r²SCAN+rVV10 run on α-cristobalite SiO2(101) with 4.9 single silanols per nm², band of the Si-O stretch of O bonded to Al and Si (mixed with the Al-O stretch of O bonded to Al and Si; one mode per cell) at the reacting site before the step Al-O-H* + Hf(NMe2)4 → Al-O-Hf(NMe2)3* + HNMe2 (earlier: AlMe3 monomer binds at O-H and loses Me as CH4, then H2O replaces the grafted group's Me with OH, releasing CH4 (twice)), 1.6 nm² cell (remark: such values missed their lab check in r2SCAN+rVV10) finished: band position (harmonic approximation) = 1114 cm⁻¹, harmonic freq. (deuterated, H → D) = 1121 cm⁻¹